α-alumina, Zn-for-Al substitution (Zn_Al), net spin 1 μB at charge 0 and 0 μB at charge -1 by DD-r2SCAN → configuration-coordinate difference ΔQ between the q = 0 and q = -1 equilibrium geometries 1.67 amu^½ Å, maximum atomic displacement between charge states 0 and -1 0.16 Å
beta-Si3N4 (space group P63/m), C on Si's site next to Ge on Si's site, net spin 0 μB at charge 0 and 1 μB at charge -1, in a metastable form at charge 0 by DD-r2SCAN → configuration-coordinate difference ΔQ between the q = 0 and q = -1 equilibrium geometries 3.44 amu^½ Å, maximum atomic displacement between charge states 0 and -1 0.50 Å